Calculated properties

Compound  System  Theory  Remark  Chlorine–hydrogen bond length in the adsorbate [Å]
HCl adsorbed on Si-terminated CoSi2(111) precovered with 5.4 N per nm²  1.12 nm² cell  rev-vdW-DF2  the surface itself rearranges; the layer rearranges into a lower form than its reference; an adsorbed state may be short-lived; only a state on top of the layer, and a chemisorbed one may have been missed; may include a further rebuilding of the surface; the layer is metastable  1.31